Compound & Space group & System & Method & Remark & Result \\
\hline
gas-phase reaction MoH2Cp2 + Si(OOH)(OSiH3)3 → MoH(OOSi(OSiH3)3)Cp2 + H2 & - & second reactant: a molecular model of a hydroperoxide; surface modeled: silica & ωB97X-D3(BJ) & - & distance between the newly bonded Mo and O atoms in the first product 2.03 Å; Mayer bond order (MBO) of the newly formed Mo–O bond in the first product 0.63; Hirshfeld charge of Mo in the first product 0.48 e; interatomic distance for the second product's new H-H bond 0.76 Å; Mayer bond order of the new H-H bond in the second product 1.00 \\
zircon (ZrSiO₄) & - & Pdᵢ & DD-RSH-CAM & a lower state may be missing; less sure for a partly filled d or f shell; this method missed its lab check & (+/0) CTL above the VBM 4.77 eV; (+/0) CTL below the CBM 3.23 eV; (0/2-) CTL above the VBM 6.59 eV; (0/2-) CTL below the CBM 1.41 eV \\
fluorinated monoclinic ZrO2(-111), with 18.0 F per nm² & - & reaction Zr(CF3COO)2* + F* + CF3COOH(g) → Zr(CF3COO)3* + HF(g) at a top Zr atom (originally bonded to 6 F; already out on the surface, 6.4 Å from its lattice site), in a rebuilt form of the surface, 1.33 nm² cell & r2SCAN+rVV10 & not checked against measurements; includes a rearrangement of the surface; the surface has many rebuilt forms, and lower ones may exist; the surface is metastable, as it has a lower form & reaction energy for uptake of the ligand -0.23 eV \\
reaction Ta(NH3)Cp(CO)4* → Ta(NH3)Cp(CO)3* + CO* on N-terminated ε-TaN(10-11) & - & - & RPBE//rev-vdW-DF2 & this method puts whole depositions too far uphill & reaction energy at infinite separation of the adsorbed species -0.99 eV \\
the reactant complex of the gas-phase ligand exchange Cu(P(CH3)3)(acac) + SiH2Cl2 → Cu(P(CH3)3)Cl + SiH2ClOC(CH3)(CHC(CH3)(O)) & - & singlet; acac: acetylacetonate & PW6B95-D3(BJ)//ωB97X-D3(BJ) & not checked against measurements & H(298 K) − ΣH(free reactants, 298 K) -42.8 kJ/mol \\
Si(100)-(2×1), with one F on each dimer atom & - & etch step F(g) → F (on its neighbour Si), with none of the surface's bonds parted (the first reaction of F• near the C-Si back bond of (*Si)2(*SiF)CF; C in place of the reacting Si atom), 1.18 nm² cell & rev-vdW-DF2//r2SCAN+rVV10 & not checked against measurements; a structure isn't fully relaxed; its electronic state is in doubt & ΔE_rxn (separated reactants → product) -3.76 eV \\
aqueous cleavage of the Si-H bond of Si-H at a corner of a ten-atom cage cut from silicon and capped with H, as on a (111) face (a cluster model of silicon) by NH2O⁻ & - & explicit solvation by 3 further H2O, 1 mol dm⁻³ etchant, by an associative mechanism & PBE0-D3(BJ)/SMD//B3LYP-D4 & this method missed its lab check & ΔG_RC relative to isolated reactants (T = 25 °C) 24.5 kJ/mol; ΔG‡(TS1) vs. separated reactants (Si–O formation, 25 °C) 37.3 kJ/mol; G_rel of the 1st intermediate (adduct, T = 25 °C, referenced to separated reactants) 10.0 kJ/mol; Gibbs free energy of TS2 (Si–H bond cleavage) relative to the separated reactants at 25 °C 101.5 kJ/mol; relative free energy of the bond-cleaved second intermediate bearing a new group on its center (25 °C, sum of isolated reactants set to zero) 78.8 kJ/mol; ΔG(TS3, H transfer) vs. separated reactants at 25 °C 85.2 kJ/mol \\
ordered Mg₀.₅Zn₀.₅Se & P4̄m2, no. 115 & Sc_Mg, alloy with ordered site occupancies & DD-RSH-CAM & - & d_NN(Sc–Se) at q = +1 2.56 Å; displacement of Sc from the lattice site in charge state +1 0.01 Å; d_NN(Sc–Se) at q = 0 2.63 Å; displacement of Sc from the lattice site in charge state 0 0.01 Å \\
reaction AlH(CH₃)₂Cl* + NiCl* → Al(CH₃)₂Cl* + NiHCl* on the Al-terminated NiAl(100) surface & - & - & harmonic transition-state theory on optB88-vdW//rev-vdW-DF2 & the same calculation in rev-vdW-DF2 missed its lab check on barriers; a bond is so stretched that an adsorbate may be little more than its pieces; further bonds break past the saddle & common logarithm of the rate constant of the forward reaction in s⁻¹ per site, at 200 °C and unit coverages 6.4; common logarithm of the rate constant of the forward reaction in s⁻¹ per site, at 300 °C and unit coverages 7.8; common logarithm of the rate constant of the forward reaction in s⁻¹ per site, at 400 °C and unit coverages 8.7 \\
AlN(0001), with three F for every four top Al atoms & - & etch step *AlF + HF(g) → *AlF-F + H (on 1 N) (HF splitting its H-F bond), at a site with one Al that starts bonded to F at 1.67, N at 1.91, N at 1.93 and N at 1.93 Å, 1.00 nm² cell & r2SCAN+rVV10 & one edge is a state of the slab's back; the polar slab has an unscreened field & position of the slab's highest filled level prior to reaction, with the vacuum level set to zero -8.38 eV; vacuum-referenced lowest unoccupied eigenvalue of the slab prior to the step -4.91 eV \\
beta-Ga₂O₃ & C2/m, no. 12 & Hf_Ga-Mg_Ga, charge +1, spin 1/2, on the Ga site with 6 O at a mean 2.00 Å and the Ga site with 6 O at a mean 2.00 Å, about C1 symmetry, nucleus: Mg with 6 O at 1.98 to 2.12 Å, part of the defect, 2.12 Å from the atom with the most spin & HSE06 & the sign means little, as η is near 1 & ²⁵Mg quadrupolar coupling constant C_Q 7.06 MHz; η_EFG 0.96 \\
RuSi & Pm-3m & Mo migration by the vacancy mechanism, on Si's site, paired with a vacancy of Si & optB86b-vdW on r2SCAN geometries & the same calculation in r2SCAN missed its lab check; an upper bound & diffusion activation energy at constant vacancy concentration 2.66 eV \\
Si solute at the Σ13(510)[001] symmetric tilt grain boundary of fcc Al & - & segregant areal density 0.82 nm^-2 & RPBE & the same calculation in r2SCAN missed its lab check & lowest segregation energy E_seg,min with respect to the most stable solute site in bulk Al (negative if bound) -0.34 eV \\
bare Ir(111) & - & band of the umbrella of CH3 bonded to Ir (one mode per cell) at the reacting site after the step GaMe3 → GaMe2* + Me*, 1.0 nm² cell & r2SCAN+rVV10 & such values missed their lab check in r2SCAN+rVV10; the product may have lower forms & harmonic frequency ω 1199 cm⁻¹; harmonic band position after H → D exchange 911 cm⁻¹ \\
V₂N & P3̄1m, no. 162 & cadmium impurity atoms dissolved, Δμ_i ≤ 0 and vacancy E_f ≥ 0 as the only bounds on the rich limits, no limits from other compounds & r²SCAN & this method missed its lab check & activation energy for V-vacancy-mediated diffusion at equilibrium under V-rich conditions, referenced to the most stable site 5.02 eV; equilibrium activation energy for diffusion by the V vacancy mechanism, relative to its most stable site (N-rich limit) 3.38 eV \\
reaction 7/4 TiI4(g) + 4 Si2Cl6(g) → TiSi(s) + 3/4 TiCl4(g) + 7 SiCl3I(g) & - & - & optB88-vdW//rev-vdW-DF2 & this method missed its lab check, putting depositions too far uphill & ΔE_rxn (electronic) 0.92 eV; reaction free energy at 200 °C with each gas at 1 bar -0.50 eV; reaction free energy at 300 °C with each gas at 1 bar -0.77 eV; reaction free energy at 400 °C with each gas at 1 bar -1.02 eV \\